Task: estimate the r²SCAN+U result for Co4 Fe8 O30 P3 V3 (space group C2).
Answer: bulk modulus B 132 GPa

Task: estimate the derived from VASP (r²SCAN) and from the RPA on formation and cohesion (on r²SCAN's orbitals) result for monoclinic CuF2 (space group P21/c).
Answer: random-phase approximation energy of formation relative to the DFT value 0.09 eV per atom